Simulation summary

With LDA + Kubo-Greenwood on PBEsol geometries, we obtain for randomly distributed O interstitials in palladium silicide (Pd2Si) (P-62m, #189) (12.2 per 100 lattice sites, atoms at rest, averaged over directions) (remark: not checked against measurements; from only two cells; part may come from the host's own distortion; the lattice partly rebuilt itself on relaxing; a cell changed shape, which a film might not allow) a ρ_res of 194 micro-ohm cm and a concentration-normalised residual resistivity of the defects of 16 μΩ cm per % of sites.
With rev-vdW-DF2 on r²SCAN+rVV10 geometries, we obtain for the reaction Si-O + NH3 → Si-NH2 + H-O of one molecule with one Si-O bond in amorphous SiO2 of ordinary density, built by bond switching (at one 1.61 Å bond picked as typical, with the attacked Si bonded to 4 O, and the leaving O to 2 Si at an angle of 146° to the bond) (remark: the same calculation in r2SCAN+rVV10 missed its lab check on reaction energies; the glass is a bond-switching model; other bonds change too) a ΔE_rxn (vs. free molecule + empty glass, negative = favourable) of 0.98 eV.
Calculations on a regular Si-O bond near the interface of amorphous SiO2 on amorphous InGaZnO4 (0.4 Å into the amorphous InGaZnO4 from interface 1, total charge 0, reaction: Si-O + H2 → Si-H + H-O) with r²SCAN (remark: one path at one site in one model; not checked against measurements) yield an EIS relative to neutral site + H2(g) of 1.00 eV, an ETS − E(site⁰) − E(H2, gas) of 2.74 eV and an energy of the final state with respect to the neutral site plus free H2 of 0.93 eV.
With DD-PBE0, we obtain for a N2 molecule at an interstitial site in amorphous InGaZnO with an In:Ga:Zn ratio of 2:1:3 (at a site beside a void where it rests at charge 0 as an N2 molecule, with N bonded to Zn at 2.48 Å, and N bonded to Zn at 2.41 Å, Fermi level at the conduction band minimum, against N2 gas) (remark: a learned potential made the glass; not checked against measurements; without dispersion; one site in one model) a formation energy of the defect in the 0 charge state of 1.45 eV.
With HSE06 on r²SCAN geometries, we obtain for an O atom (bonded to 4 Zn; 2.91 Å from the defect) at an O vacancy holding two H (charge +2; as one H on metal and a hydroxyl; the missing O was bonded to 2 In and 2 Zn; nearest metals In at 2.0 Å, Zn at 2.5 Å, In at 2.8 Å, Zn at 3.1 Å and Zn at 3.5 Å) in non-crystalline In–Ga–Zn oxide with [In]:[Ga]:[Zn] = 1:1:2 (remark: such values missed their lab check; a learned potential made the glass; the sign means little, as η is near 1) an electric quadrupole coupling constant C_Q of the O-17 nucleus of 2.52 MHz.
Calculations on MoSi2(s) formation via Mo(C6H6)2(g) + 4 SiHCl3(g) → MoSi2(s) + 2 C6H6(g) + 2 SiCl4(g) + 4 HCl(g) with CCSD(T) with measured sublimation enthalpies and rev-vdW-DF2's formation energy of the solid yield a reaction enthalpy ΔH at T = 298 K of -0.33 eV.
Calculations on dissociative electron attachment to gas-phase Te(CF3)Cl yielding Te(CF3)⁻ + Cl with ωB97M-V//ωB97X-D3(BJ) (remark: not checked against measurements) yield a thermochemical threshold at 0 K of -0.06 eV.
Calculations on an isolated pair of neutral He and Si atoms (lowest electronic state found, relative to the separate atoms) with scalar-relativistic PBE0 (remark: not checked against measurements) yield an interaction energy at a separation of 0.25 Å of 465.8 eV, an interaction energy at a separation of 0.3 Å of 330.9 eV, an interaction energy at a separation of 0.35 Å of 247.1 eV, an interaction energy at a separation of 0.4 Å of 189.1 eV, an interaction energy at a separation of 0.45 Å of 145.7 eV and an interaction energy at a separation of 0.5 Å of 112.2 eV.
Calculations on the reaction OH* + tBuCOOH → O2CtBu* + H2O (tBuCOOH = pivalic acid) on amorphous Al2O3 with 7.2 OH per nm² (1.11 nm² cell) with ωB97M-V//r²SCAN+rVV10 (remark: r2SCAN+rVV10 missed its lab check on barriers; includes a surface proton's move; one patch of a glass that a learned potential made; the slab has a lower form) yield an energy barrier with respect to the adsorbed state of 0.26 eV.
Calculations on the TiCl2 + Cl⁻ channel of DEA to gaseous TiCl3 with B2GP-PLYP-D3(BJ)//ωB97X-D3(BJ) (remark: not checked against measurements) yield a thermochemical threshold at 0 K of 0.96 eV.
Calculations on an added Cu atom in a-GeSe (mean over cells' lowest sites) with r²SCAN (remark: not checked against measurements; a learned potential made the glass) yield a charge-state transition level (+1/-1) referenced to the VBM of 0.46 eV.
Calculations on randomly distributed O interstitials in rhodium silicide (RhSi) (Pnma, #62) (3.0 per 100 lattice sites, atoms at rest, averaged over directions) with r²SCAN + Kubo-Greenwood on PBEsol geometries (remark: not checked against measurements; may be somewhat high, as the method gives the perfect crystal a resistivity too; the host has few or slow carriers, so it may be off severalfold; many defects may have changed form on relaxing) yield a ρ_res of 169 micro-ohm cm and a concentration-normalised residual resistivity of the defects of 56 μΩ cm per % of sites.
Calculations on gaseous Co(CO)2(NO)(PH3) with PBE0-D3(BJ) yield a dipole moment of 3.25 D, a HOMO eigenvalue of -6.53 eV, a computed ΔE_HOMO-LUMO of 4.99 eV, an E_ZPE of 136.4 kJ mol⁻¹, a molar entropy under standard conditions of pressure, 298 K of 426 J/(mol K) and a calculated harmonic wavenumber of the strongest IR absorption band of 1905 cm⁻¹.
With B3LYP-D4/C-PCM with 12 explicit outer waters, we obtain for aqueous [Zr(HPO4)(OH)3(H2O)2]⁻ (octahedral, singlet, ligand bound by 1 phosphoryl O, protonated at phosphoryl O; ligand, in any protonation state: phosphate) an avg. d(Zr–O_phosphoryl) of 2.116 Å, an average Zr–O(hydroxide) bond length of 2.015 Å, a mean zirconium–oxygen distance for inner-sphere water ligands of 2.330 Å, a no. of H-bonds donated to outer H₂O of 4 and a number of solute–outer water hydrogen bonds with the solute as acceptor of 6.
With ωB97M-V/SMD//B3LYP-D4, we obtain for the aqueous oxidation of the Si-Si bond of SiH(OSiH3)(SiH3)-SiH3 (a cluster model of silicon's native oxide) by peracetic acid (3 further explicit waters, etchant at 1 mol/L, multistep oxidation) (remark: this method missed its lab check) a G_rel of the reactant complex (RC) at 25 °C, with the infinitely separated reactants set to zero of 25.1 kJ mol⁻¹, a ΔG‡(TS1) relative to separated reactants (Si–O formation + 2 H transfers, 25 °C) of 64.6 kJ mol⁻¹, a Gibbs free energy of the intermediate (adduct) relative to the separated reactants at 25 °C of 56.6 kJ mol⁻¹, a relative Gibbs energy of TS2 at 25 °C (forming Si–O, breaking Si–Si and O–O, separated reactants = 0) of 87.6 kJ mol⁻¹ and a G(product complex) − G(separated reactants) at 25 °C of -505.9 kJ mol⁻¹.
With PBE0-D3(BJ), we obtain for the gas-phase reaction ZnI → Zn + I a Zn-L bond length in the reactant (L = leaving ligand, bound through I) of 2.491 Å, a summed Wiberg-Mayer bond order to the departing ligand of 0.60, a relaxed force constant of the breaking bond of 120 N/m, a sum of Bader atomic charges over the leaving ligand in the reactant of -0.42 e and an unrelaxed electronic dissociation energy of 145 kJ mol⁻¹.
With ωB97M-V//ωB97X-D3(BJ), we obtain for gaseous RhOCl (name: chlorooxorhodium) (remark: not checked against measurements; a ground state's spin is unsure) an adiabatic ionization energy of 10.03 eV.
Calculations on the reaction Al(C2H5)Cl* → AlCl* + C2H5* on Al-terminated RuAl(100) with RPBE//rev-vdW-DF2 (remark: this method puts whole depositions too far uphill) yield a reaction energy E_rxn, non-interacting separate adsorbates of 0.31 eV.
With r²SCAN-D4//ωB97X-D3(BJ), we obtain for the gas-phase dissociation C3F8 → i-C3F7 + F (parent molecule: octafluoropropane) (remark: not checked against measurements) a BDE at 0 K of 4.83 eV.
Calculations on Zr migration by the interstitial mechanism in 4H-SiC (P63mc) (path: the lowest for long-range travel within one plane, charge +4) with PBEsol (remark: not checked against measurements) yield a lowest principal component of the activation elastic dipole tensor, transition state minus the orientation average of the ground state (positive if the crystal expands) of -11.6 eV, a middle principal value of the elastic dipole difference between the transition state and the orientational average of the ground state, positive for expansion of -2.2 eV and a largest eigenvalue of ΔPij = Pij(saddle) − ⟨Pij(ground state)⟩ averaged over orientations (positive for lattice expansion) of 10.7 eV.
Calculations on the reaction C2H3O2* → C2H3O* + O* at a full inhibitor layer of acetic acid (bound by AcOH → C2H3O2* + ½ H2; 5.6 per nm²) on pristine (100) surface of TiN (1.78 nm² cell) with transition-state theory on r²SCAN+rVV10 (remark: this method missed its lab check on layers' densities and losses; faster ways of decomposing weren't searched; the product can fall back, so it assumes a further step that takes 1 s; the products may lie far above their lowest places) yield a common logarithm of the net per-site reaction rate in s⁻¹ at 150 °C, competition from other reactions ignored of -23.5, a common logarithm of the net per-site reaction rate in s⁻¹ at 250 °C, competition from other reactions ignored of -19.0, a common logarithm of the net per-site reaction rate in s⁻¹ at 350 °C, competition from other reactions ignored of -16.0 and a common logarithm of the net per-site reaction rate in s⁻¹ at 450 °C, competition from other reactions ignored of -13.8.
With LC-ωPBE-D3(BJ)/SMD//B3LYP-D4, we obtain for the aqueous cleavage of the Si-H bond of SiHF2-H by HF (3 further explicit waters, etchant at 1 mol/L, associative path) (remark: this method missed its lab check) a ΔG‡ at 25 °C (maximum rise in G from the reactants or any prior minimum) of 59.4 kJ mol⁻¹ and a log10 of the Eyring rate constant per bond (s⁻¹) at 25 °C and 1 M etchant of 2.4.
Calculations on CH3CH2CH3/θ-CuAl2(001) (Al-terminated) with rev-vdW-DF2 (remark: this method missed its lab check) yield an adsorbate binding energy (negative = attractive) of -0.28 eV and a formation energy (reference species: CH4(g), H2(g)) of 1.05 eV.
With ωB97M-V/SMD//B3LYP-D4 with 12 explicit outer waters, we obtain for the 1:1 reaction of aqueous [WOF6]²⁻ with dissolved HF yielding [WF7(OH)]²⁻ (remark: not checked against measurements, and ωB97M-V/SMD's mean absolute error on binding constants is 1.8 log units) a log_10 K (25 °C) of -14.5 and a standard molar Gibbs energy of reaction at 25 °C of 82.6 kJ mol⁻¹.
Calculations on oxygen vacancy in amorphous indium–zinc oxide (In:Zn atomic ratio 1:2) (156-atom sample no. 6) with DD-PBE0 + transition-state theory with r²SCAN prefactors (remark: a learned potential made the glass; not checked against measurements; the highest saddle's energy is only estimated) yield an activation energy of the defect's diffusivity at charge +2, 100 to 400 °C of 1.25 eV and a log10 of the Arrhenius prefactor of the diffusivity in cm²/s for charge +2 between 100 and 400 °C of -0.8.
Calculations on WCl6 adsorbed on (112)-oriented, Si-terminated tetragonal WSi2 after prior adsorption of 18.5 W atoms/nm² (1.24 nm² cell) with optB88-vdW//rev-vdW-DF2 (remark: the same calculation in rev-vdW-DF2 missed its lab check on clean surfaces; an adsorbed state may be short-lived; it may split as it lands; the layer is metastable) yield an adsorbate binding energy (negative = attractive) of -5.63 eV.
Calculations on an ordered monolayer of the phosphonic acid C4H11O3P (R-PO(OH)2 → RPO3* + H2, R = butyl) on clean copper (111) surface (4.55 molecules per nm², 1 per cell) with optB88-vdW on rev-vdW-DF2 geometries (remark: this kind of calculation missed its lab check; such changes were mostly too negative; noisy by about 0.05 eV) yield a ΔWF upon coating of -1.14 eV.
With rev-vdW-DF2, we obtain for the 1,3-c-C6H8 adsorbate on Mo(111) (chd: 1,3-cyclohexadiene) (remark: this method missed its lab check) an adsorbate binding energy (negative = attractive) of -2.48 eV and a formation energy (reference species: CH4(g), H2(g)) of 4.07 eV.
With PBE0-D3(BJ)/SMD//B3LYP-D4, we obtain for HF attack on a GeH(SiH3)F-SiH3 cluster representing SiGe with Ge–Si bond rupture in aqueous medium (3 further explicit waters, etchant at 1 mol/L, associative path) (remark: this method missed its lab check) a G_rel of the reactant complex (RC) at 25 °C, with the infinitely separated reactants set to zero of 25.8 kJ mol⁻¹, a Gibbs free energy of the intermediate (adduct) relative to the separated reactants at 25 °C of 40.2 kJ mol⁻¹, a Gibbs free energy of TS2 (Ge–Si bond cleavage with H transfer) relative to the separated reactants at 25 °C of 154.2 kJ mol⁻¹ and a G(product complex) − G(separated reactants) at 25 °C of 14.3 kJ mol⁻¹.
Calculations on Ti(OiPr)4 adsorbed on fluorinated monoclinic HfO2(-111), with 18.3 F per nm² (coverage 0.57 per nm², intact) with rev-vdW-DF2//r²SCAN+rVV10 (remark: not checked against measurements; the surface is metastable, as it has a lower form; a bond of the surface opens) yield an electronic adsorption energy ΔE_ads, exothermic negative of -2.03 eV.
With PBEsol on r²SCAN geometries, we obtain for Al substituting for Ru in amorphous Ru50Ti50 (mean over sites) (remark: not checked against measurements; a learned potential made the glass; sites were chosen for an easy hop of the host's atom) an impurity–vacancy binding energy with a neighboring V_Ru (positive values mean attraction) of -0.18 eV and a migration energy for exchange with a neighbouring Ru vacancy of 0.35 eV.
With LAK on r²SCAN geometries, we obtain for a Ga atom (neighbours O at 1.91, 1.92, 1.95 and 2.12 Å; H at 1.57 Å; nearest metal Zn at 2.89 Å; 1.57 Å from the defect) at an O vacancy holding one H (charge -1; as H on metal; the missing O was bonded to 2 Ga and 1 Zn; nearest metals Zn at 1.5 Å, Ga at 1.7 Å, Ga at 2.1 Å, In at 3.3 Å and In at 3.8 Å) in InGaZnO4 in a low-density amorphous state at 5.24 g/cm³ (remark: such values missed their lab check; a learned potential made the glass; metals trap two of the electrons, and in HSE06 such forms are almost never as stable as charge +1) a ⁷¹Ga quadrupolar coupling constant C_Q of -17.3 MHz and an electric field gradient asymmetry parameter of 0.60.